First-principles data

[HSE06 hybrid DFT] alpha-quartz SiO2 (P3221), As on Si's site next to C on O's site, charge 0, spin 1/2, about C1 symmetry, nucleus: O with 1 C at 1.35 Å and 1 Si at 1.64 Å, 1.35 Å from the atom with the most spin: ¹⁷O hyperfine coupling (Axx + Ayy + Azz)/3 = -26.6 MHz, ¹⁷O dipolar hyperfine coupling T (A∥ = a_iso + 2T) = -19.9 MHz, quadrupolar coupling constant χ of oxygen-17 = -9.72 MHz, quadrupolar asymmetry parameter ηQ = 0.57, atomic spin population (Voronoi partitioning) = 0.112 electrons, local s-channel spin population (PAW-sphere projection) = 0.003 electrons
[DD-PBE0 on HSE06 geometries] m-zirconia, titanium-for-zirconium substitution, charge +2, spin 1, about C1 symmetry, nucleus: O with 1 Ti at 1.89 Å and 2 Zr at 2.21 to 2.41 Å, 2.54 Å from the atom with the most spin (remark: a lower, rearranged state exists): ¹⁷O hyperfine coupling (Axx + Ayy + Azz)/3 = -23.9 MHz, ¹⁷O dipolar hyperfine coupling T (A∥ = a_iso + 2T) = -12.8 MHz, quadrupolar coupling constant χ of oxygen-17 = -2.74 MHz, atomic spin population (Voronoi partitioning) = 0.301 electrons
[HSE06 hybrid DFT] monoclinic HfO2 (P21/c), Ta on Hf's site, charge 0, spin 1/2, about C1 symmetry, nucleus: O with 1 Ta at 2.15 Å and 3 Hf at 2.15 to 2.24 Å, 2.15 Å from the atom with the most spin: ¹⁷O hyperfine coupling (Axx + Ayy + Azz)/3 = 1.01 MHz, ¹⁷O dipolar hyperfine coupling T (A∥ = a_iso + 2T) = -3.83 MHz, atomic spin population (Voronoi partitioning) = 0.038 electrons, spin-up minus spin-down p occupation in the atom's PAW sphere = 0.007 electrons
[PBEsol on HSE06 geometries] alpha-Al2O3 (R-3c), vacancy of O next to interstitial H, charge 0, spin 1/2, about C1 symmetry, nucleus: O with 4 Al at 1.85 to 1.96 Å, 1.87 Å from the atom with the most spin (remark: this charge is never the stable one): ¹⁷O hyperfine coupling (Axx + Ayy + Azz)/3 = -46.7 MHz, ¹⁷O dipolar hyperfine coupling T (A∥ = a_iso + 2T) = -3.51 MHz, quadrupolar coupling constant χ of oxygen-17 = 2.20 MHz, atomic spin population (Voronoi partitioning) = 0.030 electrons
[HSE06 hybrid DFT] beta-gallium oxide (C2/m, monoclinic), interstitial hydrogen next to an iron-for-gallium substitution, charge +1, spin 5/2, on the Ga site with 6 O at a mean 2.00 Å, about Cs symmetry, nucleus: O with 3 Ga at 1.87 to 2.10 Å and 1 Fe at 1.97 Å, 1.97 Å from the atom with the most spin: ¹⁷O hyperfine coupling (Axx + Ayy + Azz)/3 = -11.6 MHz, ¹⁷O dipolar hyperfine coupling T (A∥ = a_iso + 2T) = -3.51 MHz, quadrupolar coupling constant χ of oxygen-17 = -2.46 MHz, quadrupolar asymmetry parameter ηQ = 0.05, atomic spin population (Voronoi partitioning) = 0.124 electrons, local s-channel spin population (PAW-sphere projection) = 0.007 electrons
[PBEsol on HSE06 geometries] InGaZnO4 (IGZO) (P2/m, monoclinic), native oxygen interstitial next to a tin-for-gallium substitution, Ga and Zn ordered in rows, charge 0, spin 1/2, about C1 symmetry, nucleus: O with 2 Zn at 1.98 Å, 1 O at 2.14 Å, 1 Ga at 2.21 Å and 1 Sn at 2.21 Å, part of the defect, 2.14 Å from the atom with the most spin (remark: this charge is never the stable one): ¹⁷O hyperfine coupling (Axx + Ayy + Azz)/3 = -51.4 MHz, ¹⁷O dipolar hyperfine coupling T (A∥ = a_iso + 2T) = -56.5 MHz, quadrupolar coupling constant χ of oxygen-17 = -4.83 MHz, atomic spin population (Voronoi partitioning) = 0.360 electrons
[HSE06 hybrid DFT] wurtzite ZnO (P63mc), N on O's site, charge 0, spin 1/2, about Cs symmetry, nucleus: O with 4 Zn at 1.97 to 1.99 Å, 3.16 Å from the atom with the most spin, mean of 2 alike (remark: its structure isn't quite that of the measured centre): ¹⁷O hyperfine coupling (Axx + Ayy + Azz)/3 = -7.94 MHz, ¹⁷O dipolar hyperfine coupling T (A∥ = a_iso + 2T) = -4.97 MHz, quadrupolar coupling constant χ of oxygen-17 = -0.30 MHz, quadrupolar asymmetry parameter ηQ = 0.72, atomic spin population (Voronoi partitioning) = 0.027 electrons, local s-channel spin population (PAW-sphere projection) = 0.001 electrons
[PBEsol on HSE06 geometries] tetragonal strontium titanate, aluminum-for-titanium substitution, charge +1, spin 1, about C1 symmetry, nucleus: O with 1 Al at 1.94 Å, 1 Ti at 2.15 Å and 3 Sr at 2.75 to 2.82 Å, with the most spin, mean of 2 alike (remark: some of the distortion may be the host's own): ¹⁷O hyperfine coupling (Axx + Ayy + Azz)/3 = -7.69 MHz, ¹⁷O dipolar hyperfine coupling T (A∥ = a_iso + 2T) = -32.0 MHz, quadrupolar coupling constant χ of oxygen-17 = -6.80 MHz, atomic spin population (Voronoi partitioning) = 0.436 electrons